Computed values

- orthorhombic Ge2 Si1 Ti5 (#69), neutral titanium vacancy defect (Vac(Ti)) (14-fold site), 32 atoms/cell: HSE06 density of states within about 0.4 eV of the Fermi level 0.710 states/eV per atom
- cubic trichromium silicide (#223), chromium-site cobalt (Co(Cr)), sublattice concentration 1/24: PBEsol density of states within about 0.4 eV of the Fermi level 0.772 states/eV per atom
- Sr2SnO4 (P42/ncm), Re substituting for Sn, 1 in 4: PBEsol net spin moment of the cell 3 μB, largest spin moment on one atom 1.559 μB
- Al6AsSb5 (C2), (100) surface, 6.4 Å film: r²SCAN ionization energy 5.31 eV
- rhombohedral ordered In0.2Ga0.8P0.2Sb0.8 (#160): r²SCAN density of states within about 0.4 eV of the Fermi level 0.050 states/eV per atom
- AlP (P42/mnm), (001) surface, 7.8 Å film: HISS calculated smallest direct gap 3.339 eV; vs measured: bulk AlP (zincblende, F-43m): smallest direct gap 3.63 eV (at zone centre, extrapolated to 0 K)
- trigonal Ag1 Bi8 Cu3 Pt4 (#164): optB88-vdW (remark: doubtful: it includes the strain energy of another functional's geometry) energy of mixing from PtAgBi2 and PtCuBi2 in the P-3m1 structure 10.37 meV/atom
- tetragonal Hf1 Ru3 Sc2 (#123), neutral scandium vacancy defect (Vac(Sc)), 24 atoms/cell: r²SCAN mean outward shift of the defect site's first shell of neighbours -0.028 Å, largest shift of a host atom 0.077 Å
- tetragonal Ge1 Hf1 Ti1 (#139): LDA calculated band gap 0.00 eV
- La2Rh4Ge3Si (P-4m2), neutral Ge vacancy (4-fold site), 40-atom cell: r²SCAN density of states within about 0.4 eV of the Fermi level 0.554 states/eV per atom
- tetragonal Cs2 F4 Fe1 (#139): MS1 net moment 0.57 μB/atom
- Y3TaO7 (Cmcm), Hf substituting for Ta, 1 in 4: r²SCAN (remark: doubtful) net spin moment of the cell 0.366 μB, largest spin moment on one atom 0.152 μB